Computed values

With r2SCAN, we obtain for a hydrogen interstitial complexed with a missing oxygen atom in α-Al2O3 in R-3c (charge -3, C1 symmetry, atom: the defect's H, with 2 Al as neighbours) a ∠(Al–H–Al) of 106 degrees.